{"compound": "tetragonal Al:ZrO2 (space group P42/nmc) with 12.5% Al on the cation sublattice, 3.12% compensating vacancies on the O sublattice and sequential dopant filling of adjacent cation layers perpendicular to the polar phase's c axis", "system": "stress-free, Zr28Al4O62 cell", "method": "r2SCAN+rVV10", "remark": "the cell is held, and may deform if free", "effective polar phonon frequency [cm-1]": 184}
{"compound": "hydroxylated (0001) surface of wurtzite ZnO with 5.6 bridging OH groups per nm²", "system": "surface Zn atom (bonded to 4 O; 1.3 Å below the adsorbate-free surface's top heavy atom) beside intact adsorbed SiH4, coverage 0.92 per nm²", "method": "r2SCAN ΔSCF on r2SCAN+rVV10 geometries", "remark": "its lab check passed, but had no case like this; the slab has an unscreened polarization field; the slab's own field lowers the top's lines by roughly 0.2 eV against the substrate's; at best metastable, as a reacted form is lower; a bond of the surface opens", "core-level Zn 2p3/2 binding-energy shift (relative to the substrate's own line) [eV]": 0.41, "initial-state part of the Zn 2p3/2 shift (relative to the substrate's own line) [eV]": 0.21}
{"compound": "tin-doped γ-InSe, R3m, with Sn substituting for 2% of the In atoms (3.4×10²⁰ /cm³)", "system": "bulk layered crystal, periodic array of neutral dopants, site beside 3 Se and 1 In (in its layer's upper half, along z), at the undoped r2SCAN+rVV10 lattice, site symmetry m, no spin-orbit coupling", "method": "r2SCAN on r2SCAN+rVV10 geometries", "remark": "not checked against measurements; another form is close in energy, and other methods may prefer it; its carriers are neither clearly free nor bound; the conduction band edge is ill-defined", "shift on doping of the lowest level into which the conduction band edge splits (majority spin) [eV]": -0.259, "spectral weight of the lowest level into which the conduction band edge splits (majority spin) [%]": 49, "shift on doping of the second-lowest level into which the conduction band edge splits (majority spin) [eV]": 0.171, "spectral weight of the second-lowest level into which the conduction band edge splits (majority spin) [%]": 49}
{"compound": "wurtzite GaN", "space_group": "P63mc", "system": "Be on Ga's site next to a vacancy of Ga, charge -2, spin 1, about C1 symmetry, nucleus: Ga with 4 N at 1.92 to 1.97 Å, 1.92 Å from the atom with the most spin", "method": "DFT-HSE06", "remark": "the isotropic part lacks core polarization", "principal ⁶⁹Ga hyperfine value (smallest in size) [MHz]": -58.0, "principal ⁶⁹Ga hyperfine value (middle in size) [MHz]": -60.5, "principal ⁶⁹Ga hyperfine value (largest in size) [MHz]": -61.3}
{"compound": "ZB GaAs", "system": "B–vacancy defect pair (B_Ga–V_As), charge +1, Cs symmetry", "method": "HSE06 at r2SCAN's lattice", "mean distance from B to 3 As neighbours (for the defect's B, 64-site cell, one k-point) [Å]": 2.055}
{"compound": "amorphous HfO2 with a surface OH density of 6.7 nm⁻²", "system": "reaction O-H* + AlMe2Cl → O-AlMeCl* + CH4 (first ligand exchange), 1.19 nm² cell", "method": "r2SCAN+rVV10", "remark": "not checked against measurements; one patch of a glass that a learned potential made; other bonds change too", "reaction energy (from the separated reactants to the separated products) [eV]": -3.33, "reaction energy (from the separated reactants to the adsorbed products, before desorption) [eV]": -3.55, "desorption energy of the gaseous product [eV]": 0.22}
{"compound": "reaction CCCC* → 2 C2* on Sc/Si-terminated ScSi(010) (axes c < a < b)", "method": "r2SCAN+rVV10//rev-vdW-DF2", "remark": "the same calculation in rev-vdW-DF2 missed its lab check", "activation barrier from the adsorbed reactant [eV]": 0.70}
{"compound": "amorphous SiO2 with 4.1 OH/nm²", "system": "band of the symmetric C-H stretch of CH3 bonded to Si (2 modes per cell) at the reacting site after the step O-H* + SiMe3(OMe) → O-SiMe2(OMe)* + CH4, 1.5 nm² cell", "method": "r2SCAN+rVV10", "remark": "such values missed their lab check in r2SCAN+rVV10; one small patch, and a learned potential made the glass; the product may have lower forms", "harmonic wavenumber (intensity-weighted mean) [cm-1]": 3027, "anharmonic wavenumber (Morse estimate) [cm-1]": 2901, "harmonic wavenumber with D in place of H [cm-1]": 2176}